Computed values

Q: What does PBE0-D3(BJ)//ωB97X-D3(BJ) give for dissociative electron attachment to gas-phase Ir(PF3)2 forming PF3⁻ and Ir(PF3) (remark: not checked against measurements)?
A: The thermochemical reaction threshold ΔE(0 K) is 1.85 eV.

Q: What does CCSD(T)//ωB97X-D3(BJ) give for the gas-phase DEA reaction WFCl2 + e⁻ → WCl2 + F⁻ (remark: not checked against measurements; a ground state's spin is unsure)?
A: The thermochemical reaction threshold ΔE(0 K) is 2.34 eV.

Q: What does B2GP-PLYP-D3(BJ)//ωB97X-D3(BJ) give for the gas-phase dissociative ionization e⁻ + HfCpMe3 → HfMe3⁺ + Cp + 2 e⁻ (remark: not checked against measurements)?
A: The thermochemical reaction threshold ΔE(0 K) is 11.07 eV.

Task: estimate the PBE0-D3(BJ)//ωB97X-D3(BJ) result for the gas-phase ion-pair formation e⁻ + c-C4H6F2 → C4H6F⁺ (SMILES F[C]1CCC1) + F⁻ + e⁻ (parent molecule: 1,1-difluorocyclobutane) (remark: not checked against measurements).
Answer: thermochemical reaction threshold ΔE(0 K) 8.96 eV

Q: What does CCSD(T)//ωB97X-D3(BJ) give for the F⁻ + Ru(NH2)⁺ ion-pair channel of gas-phase RuF(NH2) under electron impact (remark: not checked against measurements)?
A: The thermochemical reaction threshold ΔE(0 K) is 9.05 eV.

Q: What does ωB97M-V//ωB97X-D3(BJ) give for ZnI⁺ formation from gas-phase ZnHI (e⁻ + ZnHI → ZnI⁺ + H + 2e⁻) (remark: not checked against measurements)?
A: The thermochemical reaction threshold ΔE(0 K) is 11.56 eV.

Task: estimate the r2SCAN-D4//ωB97X-D3(BJ) result for the gas-phase ion-pair formation e⁻ + PH(tBu) → P(tBu)⁺ (rearranged) + H⁻ + e⁻ (remark: not checked against measurements).
Answer: thermochemical reaction threshold ΔE(0 K) 9.50 eV

Q: What does r2SCAN-D4//ωB97X-D3(BJ) give for the gas-phase dissociative ionization e⁻ + Ir(MeCp)2 → Ir(MeCp)⁺ + MeCp + 2 e⁻ (remark: not checked against measurements)?
A: The thermochemical reaction threshold ΔE(0 K) is 10.82 eV.